Calculated properties

Calculations on FePtNi₄ [Cmmm] ((100) in-plane biaxial strain of +4.5%, no out-of-plane cell relaxation) with DFT-PBEsol yield a net spin moment of 1.00 μB per atom.